crystal  functional  remark  result
indium silicon germanium oxide glass (In₀.₇₂Si₀.₂₂Ge₀.₀₆O₁.₆₄)  r2SCAN+rVV10  a learned potential made the glass; this method failed its lab check; its conductivities tend to be low  κAF at 600 K 0.749 W/mK
Ti-Pb-O glass (cation ratio Ti:Pb = 80:20)  r2SCAN+rVV10  a learned potential made the glass; this method failed its lab check; its conductivities tend to be low  κAF at 600 K 1.08 W/mK
As-Se-S-Ag glass (23 at.% Se, 22 at.% S and 21 at.% Ag, balance As)  r2SCAN+rVV10  a learned potential made the glass; this method failed its lab check; its conductivities tend to be low  κAF at 100 K 0.176 W/mK; κAF at 150 K 0.188 W/mK; κAF at 200 K 0.194 W/mK; κAF at 250 K 0.196 W/mK; κAF at 400 K 0.199 W/mK; κAF at 500 K 0.200 W/mK
Te-Ga-Sb glass (15 at.% Ga and 13 at.% Sb, balance Te)  r2SCAN+rVV10  a learned potential made the glass; this method failed its lab check; its conductivities tend to be low  κAF at 100 K 0.133 W/mK; κAF at 150 K 0.138 W/mK; κAF at 200 K 0.140 W/mK; κAF at 250 K 0.141 W/mK; κAF at 400 K 0.142 W/mK; κAF at 500 K 0.142 W/mK
(Al₀.₅₅B₀.₄₅)₂O₃ glass  r2SCAN+rVV10  a learned potential made the glass; this method failed its lab check; its conductivities tend to be low  κAF at 100 K 0.441 W/mK; κAF at 150 K 0.655 W/mK; κAF at 200 K 0.815 W/mK; κAF at 250 K 0.933 W/mK; κAF at 400 K 1.14 W/mK; κAF at 500 K 1.21 W/mK
hafnium titanium scandium oxide glass (Hf₀.₇₄Ti₀.₁₅Sc₀.₁₁O₁.₉₄₅)  r2SCAN+rVV10  a learned potential made the glass; this method failed its lab check; its conductivities tend to be low  κAF at 100 K 0.397 W/mK; κAF at 150 K 0.568 W/mK; κAF at 200 K 0.701 W/mK; κAF at 250 K 0.798 W/mK; κAF at 400 K 0.956 W/mK; κAF at 500 K 1.00 W/mK
titanium niobium tantalum oxide glass (Ti₀.₄₃Nb₀.₃₆Ta₀.₂₁O₂.₂₈₅)  r2SCAN+rVV10  a learned potential made the glass; this method failed its lab check; its conductivities tend to be low  κAF at 100 K 0.419 W/mK; κAF at 150 K 0.593 W/mK; κAF at 200 K 0.720 W/mK; κAF at 250 K 0.812 W/mK; κAF at 400 K 0.967 W/mK; κAF at 500 K 1.02 W/mK
Ge-Te-Sb glass (37 at.% Te and 23 at.% Sb, balance Ge)  r2SCAN+rVV10  a learned potential made the glass; this method failed its lab check; its conductivities tend to be low  κAF at 100 K 0.155 W/mK; κAF at 150 K 0.162 W/mK; κAF at 200 K 0.165 W/mK; κAF at 250 K 0.166 W/mK; κAF at 400 K 0.167 W/mK; κAF at 500 K 0.168 W/mK
Al-Hf-O glass (cation ratio Al:Hf = 78:22)  r2SCAN+rVV10  a learned potential made the glass; this method failed its lab check; its conductivities tend to be low  κAF at 600 K 1.37 W/mK
B₀.₅C₀.₀₅₆N₀.₄₄₄:H glass (10 at.% H, 2.497 g/cm3)  r2SCAN+rVV10  a learned potential made the glass; this method failed its lab check; its conductivities tend to be low  κAF at 600 K 2.44 W/mK
Se-Te-Ge glass (26 at.% Te and 19 at.% Ge, balance Se)  r2SCAN+rVV10  a learned potential made the glass; this method failed its lab check; its conductivities tend to be low  κAF at 100 K 0.118 W/mK; κAF at 150 K 0.124 W/mK; κAF at 200 K 0.126 W/mK; κAF at 250 K 0.127 W/mK; κAF at 400 K 0.128 W/mK; κAF at 500 K 0.128 W/mK
Se-As-Si-Sb glass (19 at.% As, 18 at.% Si and 5 at.% Sb, balance Se)  r2SCAN+rVV10  a learned potential made the glass; this method failed its lab check; its conductivities tend to be low  κAF at 600 K 0.140 W/mK
titanium bismuth tellurium oxide glass (Ti₀.₆₂Bi₀.₁₇Te₀.₂₁O₁.₉₁₅)  r2SCAN+rVV10  a learned potential made the glass; this method failed its lab check; its conductivities tend to be low  κAF at 100 K 0.370 W/mK; κAF at 150 K 0.525 W/mK; κAF at 200 K 0.639 W/mK; κAF at 250 K 0.722 W/mK; κAF at 400 K 0.858 W/mK; κAF at 500 K 0.902 W/mK
Se-Sb-Ge glass (20 at.% Sb and 14 at.% Ge, balance Se)  r2SCAN+rVV10  a learned potential made the glass; this method failed its lab check; its conductivities tend to be low  κAF at 600 K 0.145 W/mK
amorphous Hf70Y22Sr8 oxide  r2SCAN+rVV10  a learned potential made the glass; this method failed its lab check; its conductivities tend to be low  κAF at 600 K 0.933 W/mK
Al₂₃.₉Hf₁₀.₅Si₆.₁O₄₀.₅N₁₉ glass  r2SCAN+rVV10  a learned potential made the glass; this method failed its lab check; its conductivities tend to be low  κAF at 100 K 0.367 W/mK; κAF at 150 K 0.569 W/mK; κAF at 200 K 0.731 W/mK; κAF at 250 K 0.854 W/mK; κAF at 400 K 1.07 W/mK; κAF at 500 K 1.14 W/mK